optB86b-vdW on r2SCAN geometries predicts that Sc diffusion by exchange with a vacancy in trigonal Al3Ni2 in P-3m1 (Al-site substitutional–vacancy pair, vacancy also on the Al site) (remark: not checked against measurements; the host rearranges differently round the pair and the lone vacancy; in the lowest pair an atom of Ni has filled the Al vacancy and left its own site empty) has a vacancy–solute binding energy, positive for attraction of 0.73 eV.
PBEsol on r2SCAN geometries predicts that Sc diffusion by exchange with a vacancy in cubic RuSi in Pm-3m (Si-site substitutional–vacancy pair, vacancy also on the Si site) (remark: not checked against measurements) has a vacancy–solute binding energy, positive for attraction of -0.05 eV.
optB86b-vdW on r2SCAN geometries gives Au migration by the vacancy mechanism in Ta2C in P-3m1 (on Ta's site, paired with a vacancy of Ta) (remark: not checked against measurements) a vacancy–solute binding energy, positive for attraction of 1.01 eV.
PBEsol on r2SCAN geometries predicts that Re migration by the vacancy mechanism in TaB2 in P6/mmm (on Ta's site, paired with a vacancy of Ta) (remark: not checked against measurements) has a vacancy–solute binding energy, positive for attraction of 0.10 eV.
optB86b-vdW on r2SCAN geometries gives K diffusion by exchange with a vacancy in orthorhombic Si2Zr in Cmcm (on Si's site, paired with a Si vacancy, axes c < a < b) (remark: not checked against measurements) a vacancy–solute binding energy, positive for attraction of 1.02 eV.
optB86b-vdW on r2SCAN geometries gives Sb migration by the vacancy mechanism in Mo2C in Pbcn (on Mo's site, paired with a vacancy of Mo, axes a < c < b) (remark: not checked against measurements; the host rearranges differently round the pair and the lone vacancy) a vacancy–solute binding energy, positive for attraction of 2.18 eV.
PBEsol on r2SCAN geometries gives Ag diffusion by exchange with a vacancy in cubic CNb in Fm-3m (C-site substitutional–vacancy pair, vacancy also on the C site) (remark: not checked against measurements; the ideal crystal is unstable in this method) a vacancy–solute binding energy, positive for attraction of 0.01 eV.
RPBE on r2SCAN geometries predicts that Zr migration by the vacancy mechanism in TiB2 in P6/mmm (on Ti's site, paired with a vacancy of Ti) (remark: not checked against measurements; may not be converged with the cell's size) has a vacancy–solute binding energy, positive for attraction of 0.02 eV.